Computed values

Crystal & Case & Method & Remark & Result \\
\hline
amorphous In-Ga-O with In:Ga = 3:1 & Ga atom (bonded to 6 O at 1.87 to 2.17 Å), quenched sample no. 5, free of defects & LAK on r2SCAN geometries & such values missed their lab check; a learned potential made the glass & ⁷¹Ga quadrupole coupling C_Q (eQV_zz/h) 13.7 MHz \\
amorphous Ga-Zn-O with Ga:Zn = 1:5 & Ga atom (bonded to 4 O; 2.80 Å from the defect) at an O vacancy holding two H (charge 0; as two H on metals; the missing O was bonded to 1 Ga and 3 Zn; nearest metals Ga at 1.6 Å, Zn at 2.1 Å, Zn at 2.2 Å, Zn at 3.0 Å and Zn at 3.5 Å) & HSE06 on r2SCAN geometries & such values missed their lab check; a learned potential made the glass; includes a lasting rearrangement of the glass & ⁷¹Ga quadrupole coupling C_Q (eQV_zz/h) -18.9 MHz \\
non-crystalline In–Ga–Zn oxide with [In]:[Ga]:[Zn] = 1:3:2 & Ga atom (bonded to 5 O; 3.31 Å from the defect) at interstitial H (charge -1; as H on metal; nearest metals Ga at 1.6 Å, Zn at 1.8 Å, Ga at 3.1 Å, In at 3.2 Å and Ga at 3.3 Å) & r2SCAN meta-GGA & such values missed their lab check; a learned potential made the glass; usually not the lowest form at this charge & ⁷¹Ga quadrupole coupling C_Q (eQV_zz/h) 15.5 MHz; electric-field-gradient (EFG) asymmetry η 0.82 \\
amorphous In-Ga-O with In:Ga = 2:1 & Ga atom (bonded to 4 O at 1.84 to 1.89 Å), quenched sample no. 8, free of defects & r2SCAN with semicore states & such values missed their lab check; a learned potential made the glass & ⁷¹Ga quadrupole coupling C_Q (eQV_zz/h) -15.6 MHz \\
amorphous Ga-Zn-O with Ga:Zn = 5:1 & Ga atom (bonded to 4 O; 3.91 Å from the defect) at interstitial H (charge +1; as a hydroxyl; nearest metals Ga at 2.3 Å, Ga at 2.4 Å, Ga at 2.6 Å, Zn at 2.6 Å and Ga at 3.1 Å) & HSE06 on r2SCAN geometries & such values missed their lab check; a learned potential made the glass & ⁷¹Ga quadrupole coupling C_Q (eQV_zz/h) -18.9 MHz \\
amorphous Ga-Zn-O with Ga:Zn = 1:2 & Ga atom (bonded to 4 O; 2.37 Å from the defect) at interstitial H (charge -1; as a hydroxyl; nearest metals Ga at 2.4 Å, Zn at 2.4 Å, Zn at 2.5 Å, Zn at 2.6 Å and Zn at 2.7 Å) & r2SCAN meta-GGA & such values missed their lab check; a learned potential made the glass; metals trap two of the electrons, and in HSE06 such forms are almost never as stable as charge +1 & ⁷¹Ga quadrupole coupling C_Q (eQV_zz/h) 18.3 MHz; electric-field-gradient (EFG) asymmetry η 0.57 \\
amorphous In-Ga-O with In:Ga = 1:2 & Ga atom (bonded to 5 O at 1.88 to 1.99 Å), quenched sample no. 5, free of defects & r2SCAN with semicore states & such values missed their lab check; a learned potential made the glass & ⁷¹Ga quadrupole coupling C_Q (eQV_zz/h) 10.2 MHz \\
amorphous Ga2O3 & Ga atom (bonded to 4 O; 3.59 Å from the defect) at an O vacancy holding two H (charge 0; as two H on metals; the missing O was bonded to 3 Ga; nearest metals Ga at 1.7 Å, Ga at 2.1 Å, Ga at 2.9 Å, Ga at 3.2 Å and Ga at 3.5 Å) & r2SCAN meta-GGA & such values missed their lab check; a learned potential made the glass & ⁷¹Ga quadrupole coupling C_Q (eQV_zz/h) -12.1 MHz; electric-field-gradient (EFG) asymmetry η 0.23 \\
non-crystalline In–Ga–Zn oxide with [In]:[Ga]:[Zn] = 2:1:3 & Ga atom (bonded to 4 O; to 5 O without the defect; 2.95 Å from the defect) at interstitial H (charge -1; as a hydroxyl; nearest metals Zn at 2.5 Å, Zn at 2.6 Å, In at 2.8 Å, Ga at 3.0 Å and In at 3.2 Å) & LAK on r2SCAN geometries & such values missed their lab check; a learned potential made the glass; it may ionize in a larger cell; metals trap two of the electrons, and in HSE06 such forms are almost never as stable as charge +1; includes a lasting rearrangement of the glass & ⁷¹Ga quadrupole coupling C_Q (eQV_zz/h) 18.7 MHz \\
amorphous Ga-Zn oxide (Ga:Zn = 1:1) & Ga atom (bonded to 5 O; to 4 O without the defect; 3.92 Å from the defect) at an O vacancy (charge +2; the missing O was bonded to 2 Ga and 2 Zn; nearest metals Ga at 1.9 Å, Zn at 2.2 Å, Zn at 2.3 Å, Ga at 3.3 Å and Zn at 3.6 Å) & HSE06 on r2SCAN geometries & such values missed their lab check; a learned potential made the glass; includes a lasting rearrangement of the glass & ⁷¹Ga quadrupole coupling C_Q (eQV_zz/h) 19.2 MHz \\
amorphous In-Ga oxide (In:Ga = 1:1) & Ga atom (bonded to 4 O; 3.89 Å from the defect) at an O vacancy holding one H (charge +1; as H on metal; the missing O was bonded to 3 In and 1 Ga; nearest metals Ga at 1.9 Å, In at 2.3 Å, In at 2.6 Å, In at 2.7 Å and Ga at 3.6 Å) & LAK on r2SCAN geometries & such values missed their lab check; a learned potential made the glass & ⁷¹Ga quadrupole coupling C_Q (eQV_zz/h) 19.9 MHz \\
non-crystalline In–Ga–Zn oxide with [In]:[Ga]:[Zn] = 4:2:3 & Ga atom (bonded to 4 O; 3.57 Å from the defect) at interstitial H (charge -1; as a hydroxyl; nearest metals Zn at 2.4 Å, In at 2.7 Å, In at 2.8 Å, In at 2.8 Å and Ga at 3.4 Å) & HSE06 on r2SCAN geometries & such values missed their lab check; a learned potential made the glass; it may ionize in a larger cell; metals trap two of the electrons, and in HSE06 such forms are almost never as stable as charge +1; includes a lasting rearrangement of the glass & ⁷¹Ga quadrupole coupling C_Q (eQV_zz/h) 10.7 MHz \\